## K2B2S3O13 (C2)
DFT-r2SCAN results
formation energy: -1.9 eV/atom

## AgYS2 (R-3m)
r2SCAN+rVV10 results
formation energy: -1.5 eV/atom

## AlMnSi (Fdd2)
DFT-PBE results
formation energy: -0.4 eV/atom

## InKTe (Cmcm)
HSEsol results
formation energy: -0.8 eV/atom

## cubic CsSrCl3 (Pm-3m)
PBE0 results
formation energy: -2.5 eV/atom

## Ni5O8 (R-3m)
PBE+U results
formation energy: -0.8 eV/atom

## Lu2Ge2O7 (P41212)
DFT-HSE06 results
formation energy: -2.7 eV/atom

## cotunnite-type PbBr2
HSEsol results
formation energy: -1.0 eV/atom
lab value: formation enthalpy -66 kcal/mol (298 K)

## Ni2Mn2BaAs3 (Cmc21)
DFT-r2SCAN results
formation energy: -0.6 eV/atom

## SnK4Sb2F14 (P-1)
DFT-r2SCAN results
formation energy: -2.9 eV/atom

## GaTb3O6 (Cmc21)
DFT-r2SCAN results
formation energy: -3.5 eV/atom

## ZrLi2N2 (P-3m1)
r2SCANh results
formation energy: -1.3 eV/atom

## Cs2P3 (R-3c)
r2SCAN+rVV10 results
formation energy: -0.6 eV/atom

## pyrite-type SiN2
DFT-r2SCAN results
formation energy: -0.6 eV/atom

## Li3Si (C2/m)
DFT-PBE results
formation energy: -0.2 eV/atom

## CrLi2HO2 (Imm2)
DFT-r2SCAN results
formation energy: -1.7 eV/atom

## Pd3MgH (Pm-3m)
DFT-r2SCAN results
formation energy: -0.5 eV/atom

## TcZr2Li (P4/mmm)
DFT-r2SCAN results
formation energy: -0.1 eV/atom

## CsSnBr3 (P4/mbm)
r2SCAN+rVV10 results
formation energy: -1.4 eV/atom

## Mg5CdBi4 (P3m1)
DFT-r2SCAN results
formation energy: -0.3 eV/atom

## RhNiCr (Amm2), no spin
DFT-r2SCAN results
formation energy: 0.1 eV/atom

## Fe9Co3O16 (P2/m)
r2SCAN+U results
formation energy: -1.6 eV/atom

## Ru5Nb2TaTi2 (R-3m)
DFT-PBE results
formation energy: -0.4 eV/atom

## HfCdAg2Te4 (P-42m)
r2SCAN+rVV10 results
formation energy: -0.5 eV/atom